ZrAgGa₅ (P4/mmm) was studied in GGA-PBEsol, where its density equals 7.262 g/cm3, its ⟨dNN⟩ equals 2.683 Å, its unit cell dimension a equals 4.369 Å, its lattice constant c equals 6.561 Å and its mean Ag-site bond distance (CN = 8) equals 2.612 Å. HfTa₃C₂As₂ (P3m1) was studied in r2SCAN meta-GGA, where its volume per atom equals 14.5 Å3/atom. Within r2SCAN meta-GGA, MgSc3N (Pm-3m) (remark: without LO-TO splitting) is found to have a maximum zone-center phonon frequency (no LO-TO splitting) of 394 cm⁻¹. Within HSE06 hybrid DFT, NbRhCo₂Ni₂ (Imm2) (remark: doubtful: the run may have ended in a false, metastable or unconverged electronic or spin state) is found to have a N(E) within ~0.4 eV of EF of 0.335 states/eV per atom, a DOS spin polarization near EF of -10.95 %, a largest normal-mode wavenumber at the simulation cell's Brillouin-zone center of 407.9 cm⁻¹ and a maximum atom-resolved spin moment of 2.203 μB. Na2BiInSe4 (P2/m) was studied in GGA-PBEsol, where its lowest Γ-point phonon frequency excluding acoustic modes (imaginary reported as negative) equals 47.36 cm⁻¹. Within PET-OMAD-S+D3(BJ) (machine-learned potential), KAlTe2 (I-42d) (remark: doubtful: it relaxed to a cell whose proportions differ from the given one's by over 8%) is found to have a second-order elastic constant C11 of 56.67 GPa, a second-order elastic constant C12 of 22.78 GPa, a second-order elastic constant C13 of 15.23 GPa, a second-order elastic constant C33 of 20.49 GPa and a second-order elastic constant C44 of 7.41 GPa. infinite-layer SrCuO₂ was studied in PBEsol+DMFT, where its largest persistent d-electron local moment in the paramagnet equals 0.163 μB, its instantaneous d-shell moment (maximum over sites) equals 0.749 μB and its mass enhancement m*/m equals 1.602. Within MS-PBEl, Sr₃Ga₂SnPb (Imm2) is found to have a volume per atom of 32.2 Å3/atom.